{"compound": "gaseous WBr4", "system": "10 Pa in 100 Pa of N2", "method": "unimolecular rate theory on r²SCAN-D4//PBE0-D3(BJ)", "remark": "the same calculation in ωB97M-V missed its lab check on main-group rates", "decadic logarithm of the maximum total rate coefficient for single-step unimolecular decomposition in s⁻¹ at 100 °C": -29.2, "decadic logarithm of the maximum total rate coefficient for single-step unimolecular decomposition in s⁻¹ at 200 °C": -19.7, "decadic logarithm of the maximum total rate coefficient for single-step unimolecular decomposition in s⁻¹ at 300 °C": -13.7, "decadic logarithm of the maximum total rate coefficient for single-step unimolecular decomposition in s⁻¹ at 400 °C": -9.7, "conservative (lower-bound) decomposition temperature, total one-step unimolecular rate of 0.01 s⁻¹ [°C]": 770}
{"compound": "gaseous P(CH3)3", "system": "N2 bath gas at 100 Pa, reactant at 10 Pa", "method": "unimolecular rate theory on CCSD(T)//PBE0-D3(BJ)", "remark": "the same calculation in ωB97M-V missed its lab check on main-group rates", "decadic logarithm of the maximum total rate coefficient for single-step unimolecular decomposition in s⁻¹ at 100 °C": -23.6, "decadic logarithm of the maximum total rate coefficient for single-step unimolecular decomposition in s⁻¹ at 200 °C": -14.6, "decadic logarithm of the maximum total rate coefficient for single-step unimolecular decomposition in s⁻¹ at 300 °C": -8.8, "decadic logarithm of the maximum total rate coefficient for single-step unimolecular decomposition in s⁻¹ at 400 °C": -4.7, "conservative (lower-bound) decomposition temperature, total one-step unimolecular rate of 0.01 s⁻¹ [°C]": 490}
{"compound": "gaseous WO2Cl", "system": "N2 bath gas at 100 Pa, reactant at 10 Pa", "method": "unimolecular rate theory on PBE0-D3(BJ)", "remark": "the same calculation in ωB97M-V missed its lab check on main-group rates", "decadic logarithm of the maximum total rate coefficient for single-step unimolecular decomposition in s⁻¹ at 100 °C": -52.3, "decadic logarithm of the maximum total rate coefficient for single-step unimolecular decomposition in s⁻¹ at 200 °C": -38.5, "decadic logarithm of the maximum total rate coefficient for single-step unimolecular decomposition in s⁻¹ at 300 °C": -29.6, "decadic logarithm of the maximum total rate coefficient for single-step unimolecular decomposition in s⁻¹ at 400 °C": -23.4}
{"compound": "gaseous Al(CH3)ClF", "system": "N2 bath gas at 100 Pa, reactant at 10 Pa", "method": "unimolecular rate theory on PBE0-D3(BJ)", "remark": "the same calculation in ωB97M-V missed its lab check on main-group rates", "decadic logarithm of the maximum total rate coefficient for single-step unimolecular decomposition in s⁻¹ at 100 °C": -29.9, "decadic logarithm of the maximum total rate coefficient for single-step unimolecular decomposition in s⁻¹ at 200 °C": -19.9, "decadic logarithm of the maximum total rate coefficient for single-step unimolecular decomposition in s⁻¹ at 300 °C": -13.6, "decadic logarithm of the maximum total rate coefficient for single-step unimolecular decomposition in s⁻¹ at 400 °C": -9.3, "conservative (lower-bound) decomposition temperature, total one-step unimolecular rate of 0.01 s⁻¹ [°C]": 715}
{"compound": "gaseous Si(CH3)3(OC(CH3)(CHC(CH3)(O)))", "system": "N2 bath gas at 100 Pa, reactant at 10 Pa", "method": "unimolecular rate theory on PBE0-D3(BJ)", "remark": "the same calculation in ωB97M-V missed its lab check on main-group rates; faster routes may be missing", "decadic logarithm of the maximum total rate coefficient for single-step unimolecular decomposition in s⁻¹ at 100 °C": -27.6, "decadic logarithm of the maximum total rate coefficient for single-step unimolecular decomposition in s⁻¹ at 200 °C": -18.7, "decadic logarithm of the maximum total rate coefficient for single-step unimolecular decomposition in s⁻¹ at 300 °C": -12.3, "decadic logarithm of the maximum total rate coefficient for single-step unimolecular decomposition in s⁻¹ at 400 °C": -7.7, "conservative (lower-bound) decomposition temperature, total one-step unimolecular rate of 0.01 s⁻¹ [°C]": 580}
{"compound": "gaseous CF2CCHC(CF2)OH", "system": "N2 bath gas at 100 Pa, reactant at 10 Pa", "method": "unimolecular rate theory on CCSD(T)//PBE0-D3(BJ)", "remark": "the same calculation in ωB97M-V missed its lab check on main-group rates; faster routes may be missing", "decadic logarithm of the maximum total rate coefficient for single-step unimolecular decomposition in s⁻¹ at 100 °C": -31.6, "decadic logarithm of the maximum total rate coefficient for single-step unimolecular decomposition in s⁻¹ at 200 °C": -21.4, "decadic logarithm of the maximum total rate coefficient for single-step unimolecular decomposition in s⁻¹ at 300 °C": -14.7, "decadic logarithm of the maximum total rate coefficient for single-step unimolecular decomposition in s⁻¹ at 400 °C": -10.0, "conservative (lower-bound) decomposition temperature, total one-step unimolecular rate of 0.01 s⁻¹ [°C]": 680}
{"compound": "gaseous IrCl(CO)3", "system": "N2 bath gas at 100 Pa, reactant at 10 Pa", "method": "unimolecular rate theory on PBE0-D3(BJ)", "remark": "the same calculation in ωB97M-V missed its lab check on main-group rates", "decadic logarithm of the maximum total rate coefficient for single-step unimolecular decomposition in s⁻¹ at 100 °C": -3.8, "decadic logarithm of the maximum total rate coefficient for single-step unimolecular decomposition in s⁻¹ at 200 °C": -0.1, "decadic logarithm of the maximum total rate coefficient for single-step unimolecular decomposition in s⁻¹ at 300 °C": 2.1, "decadic logarithm of the maximum total rate coefficient for single-step unimolecular decomposition in s⁻¹ at 400 °C": 3.5, "conservative (lower-bound) decomposition temperature, total one-step unimolecular rate of 0.01 s⁻¹ [°C]": 140}
{"compound": "gaseous ZrI4", "system": "10 Pa in 100 Pa of N2", "method": "unimolecular rate theory on r²SCAN-D4//PBE0-D3(BJ)", "remark": "the same calculation in ωB97M-V missed its lab check on main-group rates", "decadic logarithm of the maximum total rate coefficient for single-step unimolecular decomposition in s⁻¹ at 100 °C": -28.6, "decadic logarithm of the maximum total rate coefficient for single-step unimolecular decomposition in s⁻¹ at 200 °C": -19.3, "decadic logarithm of the maximum total rate coefficient for single-step unimolecular decomposition in s⁻¹ at 300 °C": -13.5, "decadic logarithm of the maximum total rate coefficient for single-step unimolecular decomposition in s⁻¹ at 400 °C": -9.5, "conservative (lower-bound) decomposition temperature, total one-step unimolecular rate of 0.01 s⁻¹ [°C]": 760}
{"compound": "gaseous cyclo[CH(SiCl3)CHCHCHCH]", "system": "N2 bath gas at 100 Pa, reactant at 10 Pa", "method": "unimolecular rate theory on ωB97M-V//PBE0-D3(BJ)", "remark": "this method missed its lab check on main-group rates; faster routes may be missing", "decadic logarithm of the maximum total rate coefficient for single-step unimolecular decomposition in s⁻¹ at 100 °C": -24.8, "decadic logarithm of the maximum total rate coefficient for single-step unimolecular decomposition in s⁻¹ at 200 °C": -15.4, "decadic logarithm of the maximum total rate coefficient for single-step unimolecular decomposition in s⁻¹ at 300 °C": -9.2, "decadic logarithm of the maximum total rate coefficient for single-step unimolecular decomposition in s⁻¹ at 400 °C": -4.9, "conservative (lower-bound) decomposition temperature, total one-step unimolecular rate of 0.01 s⁻¹ [°C]": 490}
{"compound": "gaseous AlBr3", "system": "N2 bath gas at 100 Pa, reactant at 10 Pa", "method": "unimolecular rate theory on ωB97M-V//PBE0-D3(BJ)", "remark": "this method missed its lab check on main-group rates", "decadic logarithm of the maximum total rate coefficient for single-step unimolecular decomposition in s⁻¹ at 100 °C": -41.9, "decadic logarithm of the maximum total rate coefficient for single-step unimolecular decomposition in s⁻¹ at 200 °C": -30.3, "decadic logarithm of the maximum total rate coefficient for single-step unimolecular decomposition in s⁻¹ at 300 °C": -22.9, "decadic logarithm of the maximum total rate coefficient for single-step unimolecular decomposition in s⁻¹ at 400 °C": -17.7}
{"compound": "gaseous NHNH", "system": "N2 bath gas at 100 Pa, reactant at 10 Pa", "method": "unimolecular rate theory on ωB97M(2)//PBE0-D3(BJ)", "remark": "the same calculation in ωB97M-V missed its lab check on main-group rates; faster routes may be missing", "decadic logarithm of the maximum total rate coefficient for single-step unimolecular decomposition in s⁻¹ at 100 °C": -25.9, "decadic logarithm of the maximum total rate coefficient for single-step unimolecular decomposition in s⁻¹ at 200 °C": -18.3, "decadic logarithm of the maximum total rate coefficient for single-step unimolecular decomposition in s⁻¹ at 300 °C": -13.4, "decadic logarithm of the maximum total rate coefficient for single-step unimolecular decomposition in s⁻¹ at 400 °C": -9.9}
{"compound": "gaseous CH3C(CH2)NCH2", "system": "10 Pa in 100 Pa of N2", "method": "unimolecular rate theory on ωB97M-V//PBE0-D3(BJ)", "remark": "this method missed its lab check on main-group rates; faster routes may be missing", "decadic logarithm of the maximum total rate coefficient for single-step unimolecular decomposition in s⁻¹ at 100 °C": -30.4, "decadic logarithm of the maximum total rate coefficient for single-step unimolecular decomposition in s⁻¹ at 200 °C": -19.8, "decadic logarithm of the maximum total rate coefficient for single-step unimolecular decomposition in s⁻¹ at 300 °C": -13.0, "decadic logarithm of the maximum total rate coefficient for single-step unimolecular decomposition in s⁻¹ at 400 °C": -8.2, "conservative (lower-bound) decomposition temperature, total one-step unimolecular rate of 0.01 s⁻¹ [°C]": 600}
{"compound": "gaseous CH3NCHC(CH2)OH", "system": "10 Pa in 100 Pa of N2", "method": "unimolecular rate theory on ωB97M(2)//PBE0-D3(BJ)", "remark": "the same calculation in ωB97M-V missed its lab check on main-group rates; faster routes may be missing", "decadic logarithm of the maximum total rate coefficient for single-step unimolecular decomposition in s⁻¹ at 100 °C": -28.7, "decadic logarithm of the maximum total rate coefficient for single-step unimolecular decomposition in s⁻¹ at 200 °C": -18.6, "decadic logarithm of the maximum total rate coefficient for single-step unimolecular decomposition in s⁻¹ at 300 °C": -12.0, "decadic logarithm of the maximum total rate coefficient for single-step unimolecular decomposition in s⁻¹ at 400 °C": -7.4, "conservative (lower-bound) decomposition temperature, total one-step unimolecular rate of 0.01 s⁻¹ [°C]": 570}
{"compound": "gaseous MoH2(EtCp)2", "system": "N2 bath gas at 100 Pa, reactant at 10 Pa", "method": "unimolecular rate theory on ωB97M(2)//PBE0-D3(BJ)", "remark": "the same calculation in ωB97M-V missed its lab check on main-group rates; the fastest channel needs a change of spin, so may be far slower", "decadic logarithm of the maximum total rate coefficient for single-step unimolecular decomposition in s⁻¹ at 100 °C": -1.3, "decadic logarithm of the maximum total rate coefficient for single-step unimolecular decomposition in s⁻¹ at 200 °C": 2.7, "decadic logarithm of the maximum total rate coefficient for single-step unimolecular decomposition in s⁻¹ at 300 °C": 5.3, "decadic logarithm of the maximum total rate coefficient for single-step unimolecular decomposition in s⁻¹ at 400 °C": 6.6, "conservative (lower-bound) decomposition temperature, total one-step unimolecular rate of 0.01 s⁻¹ [°C]": 85}
{"compound": "gaseous WCl6", "system": "10 Pa in 100 Pa of N2", "method": "unimolecular rate theory on r²SCAN-D4//PBE0-D3(BJ)", "remark": "the same calculation in ωB97M-V missed its lab check on main-group rates; spin-orbit coupling is treated only roughly", "decadic logarithm of the maximum total rate coefficient for single-step unimolecular decomposition in s⁻¹ at 100 °C": -15.6, "decadic logarithm of the maximum total rate coefficient for single-step unimolecular decomposition in s⁻¹ at 200 °C": -8.5, "decadic logarithm of the maximum total rate coefficient for single-step unimolecular decomposition in s⁻¹ at 300 °C": -4.0, "decadic logarithm of the maximum total rate coefficient for single-step unimolecular decomposition in s⁻¹ at 400 °C": -1.0, "conservative (lower-bound) decomposition temperature, total one-step unimolecular rate of 0.01 s⁻¹ [°C]": 365}
{"compound": "gaseous RhF5", "system": "N2 bath gas at 100 Pa, reactant at 10 Pa", "method": "unimolecular rate theory on ωB97M(2)//PBE0-D3(BJ)", "remark": "the same calculation in ωB97M-V missed its lab check on main-group rates", "decadic logarithm of the maximum total rate coefficient for single-step unimolecular decomposition in s⁻¹ at 100 °C": -5.4, "decadic logarithm of the maximum total rate coefficient for single-step unimolecular decomposition in s⁻¹ at 200 °C": -1.6, "decadic logarithm of the maximum total rate coefficient for single-step unimolecular decomposition in s⁻¹ at 300 °C": 0.8, "decadic logarithm of the maximum total rate coefficient for single-step unimolecular decomposition in s⁻¹ at 400 °C": 2.3, "conservative (lower-bound) decomposition temperature, total one-step unimolecular rate of 0.01 s⁻¹ [°C]": 185}
{"compound": "gaseous CH3CH(CH3)CH3", "system": "10 Pa in 100 Pa of N2", "method": "unimolecular rate theory on CCSD(T)//PBE0-D3(BJ)", "remark": "the same calculation in ωB97M-V missed its lab check on main-group rates; faster routes may be missing", "decadic logarithm of the maximum total rate coefficient for single-step unimolecular decomposition in s⁻¹ at 100 °C": -31.4, "decadic logarithm of the maximum total rate coefficient for single-step unimolecular decomposition in s⁻¹ at 200 °C": -20.6, "decadic logarithm of the maximum total rate coefficient for single-step unimolecular decomposition in s⁻¹ at 300 °C": -13.5, "decadic logarithm of the maximum total rate coefficient for single-step unimolecular decomposition in s⁻¹ at 400 °C": -8.6, "conservative (lower-bound) decomposition temperature, total one-step unimolecular rate of 0.01 s⁻¹ [°C]": 605}
{"compound": "gaseous N(CH3)3", "system": "N2 bath gas at 100 Pa, reactant at 10 Pa", "method": "unimolecular rate theory on ωB97M(2)//PBE0-D3(BJ)", "remark": "the same calculation in ωB97M-V missed its lab check on main-group rates", "decadic logarithm of the maximum total rate coefficient for single-step unimolecular decomposition in s⁻¹ at 100 °C": -27.0, "decadic logarithm of the maximum total rate coefficient for single-step unimolecular decomposition in s⁻¹ at 200 °C": -17.1, "decadic logarithm of the maximum total rate coefficient for single-step unimolecular decomposition in s⁻¹ at 300 °C": -10.7, "decadic logarithm of the maximum total rate coefficient for single-step unimolecular decomposition in s⁻¹ at 400 °C": -6.2, "conservative (lower-bound) decomposition temperature, total one-step unimolecular rate of 0.01 s⁻¹ [°C]": 540}
{"compound": "gaseous WBr5", "system": "10 Pa in 100 Pa of N2", "method": "unimolecular rate theory on r²SCAN-D4//PBE0-D3(BJ)", "remark": "the same calculation in ωB97M-V missed its lab check on main-group rates; spin-orbit coupling is treated only roughly", "decadic logarithm of the maximum total rate coefficient for single-step unimolecular decomposition in s⁻¹ at 100 °C": -12.3, "decadic logarithm of the maximum total rate coefficient for single-step unimolecular decomposition in s⁻¹ at 200 °C": -6.3, "decadic logarithm of the maximum total rate coefficient for single-step unimolecular decomposition in s⁻¹ at 300 °C": -2.6, "decadic logarithm of the maximum total rate coefficient for single-step unimolecular decomposition in s⁻¹ at 400 °C": -0.2, "conservative (lower-bound) decomposition temperature, total one-step unimolecular rate of 0.01 s⁻¹ [°C]": 320}
{"compound": "gaseous Ir(acac)(cod)", "system": "10 Pa in 100 Pa of N2, acac: acetylacetonate, cod: 1,5-cyclooctadiene", "method": "unimolecular rate theory on r²SCAN-D4//PBE0-D3(BJ)", "remark": "the same calculation in ωB97M-V missed its lab check on main-group rates; faster routes may be missing", "decadic logarithm of the maximum total rate coefficient for single-step unimolecular decomposition in s⁻¹ at 100 °C": -22.3, "decadic logarithm of the maximum total rate coefficient for single-step unimolecular decomposition in s⁻¹ at 200 °C": -13.0, "decadic logarithm of the maximum total rate coefficient for single-step unimolecular decomposition in s⁻¹ at 300 °C": -6.9, "decadic logarithm of the maximum total rate coefficient for single-step unimolecular decomposition in s⁻¹ at 400 °C": -2.6, "conservative (lower-bound) decomposition temperature, total one-step unimolecular rate of 0.01 s⁻¹ [°C]": 415}
{"compound": "gaseous CF4", "system": "N2 bath gas at 100 Pa, reactant at 10 Pa", "method": "unimolecular rate theory on PBE0-D3(BJ)", "remark": "the same calculation in ωB97M-V missed its lab check on main-group rates", "decadic logarithm of the maximum total rate coefficient for single-step unimolecular decomposition in s⁻¹ at 100 °C": -57.0, "decadic logarithm of the maximum total rate coefficient for single-step unimolecular decomposition in s⁻¹ at 200 °C": -41.7, "decadic logarithm of the maximum total rate coefficient for single-step unimolecular decomposition in s⁻¹ at 300 °C": -31.9, "decadic logarithm of the maximum total rate coefficient for single-step unimolecular decomposition in s⁻¹ at 400 °C": -25.0}
{"compound": "gaseous Rh(acac)3", "system": "10 Pa in 100 Pa of N2, acac: acetylacetonate", "method": "unimolecular rate theory on r²SCAN-D4//PBE0-D3(BJ)", "remark": "the same calculation in ωB97M-V missed its lab check on main-group rates", "decadic logarithm of the maximum total rate coefficient for single-step unimolecular decomposition in s⁻¹ at 100 °C": -18.0, "decadic logarithm of the maximum total rate coefficient for single-step unimolecular decomposition in s⁻¹ at 200 °C": -11.1, "decadic logarithm of the maximum total rate coefficient for single-step unimolecular decomposition in s⁻¹ at 300 °C": -5.8, "decadic logarithm of the maximum total rate coefficient for single-step unimolecular decomposition in s⁻¹ at 400 °C": -1.7, "conservative (lower-bound) decomposition temperature, total one-step unimolecular rate of 0.01 s⁻¹ [°C]": 390}
{"compound": "gaseous AlH3(N(CH3)3)", "system": "N2 bath gas at 100 Pa, reactant at 10 Pa", "method": "unimolecular rate theory on r²SCAN-D4//PBE0-D3(BJ)", "remark": "the same calculation in ωB97M-V missed its lab check on main-group rates", "decadic logarithm of the maximum total rate coefficient for single-step unimolecular decomposition in s⁻¹ at 100 °C": -1.7, "decadic logarithm of the maximum total rate coefficient for single-step unimolecular decomposition in s⁻¹ at 200 °C": 2.0, "decadic logarithm of the maximum total rate coefficient for single-step unimolecular decomposition in s⁻¹ at 300 °C": 4.1, "decadic logarithm of the maximum total rate coefficient for single-step unimolecular decomposition in s⁻¹ at 400 °C": 5.2, "conservative (lower-bound) decomposition temperature, total one-step unimolecular rate of 0.01 s⁻¹ [°C]": 95}
{"compound": "gaseous POF3", "system": "10 Pa in 100 Pa of N2", "method": "unimolecular rate theory on r²SCAN-D4//PBE0-D3(BJ)", "remark": "the same calculation in ωB97M-V missed its lab check on main-group rates; the fastest channel needs a change of spin, so may be far slower", "decadic logarithm of the maximum total rate coefficient for single-step unimolecular decomposition in s⁻¹ at 100 °C": -60.4, "decadic logarithm of the maximum total rate coefficient for single-step unimolecular decomposition in s⁻¹ at 200 °C": -44.3, "decadic logarithm of the maximum total rate coefficient for single-step unimolecular decomposition in s⁻¹ at 300 °C": -33.9, "decadic logarithm of the maximum total rate coefficient for single-step unimolecular decomposition in s⁻¹ at 400 °C": -26.7}